Computed values

crystal, case, functional, remark, quadrupole coupling C_Q of ¹⁷O [MHz]
amorphous InGaZnO4, "O atom (bonded to 1 In, 1 Ga and 1 Zn; 3.62 Å from the defect) at an O vacancy holding one H (charge -1; as H on metal; the missing O was bonded to 2 In and 1 Ga; nearest metals In at 1.9 Å, In at 2.5 Å, Ga at 3.1 Å, Ga at 3.7 Å and Ga at 3.8 Å)", HSE06 on r2SCAN geometries, "such values missed their lab check; a learned potential made the glass; it may ionize in a larger cell; metals trap two of the electrons, and in HSE06 such forms are almost never as stable as charge +1", 6.02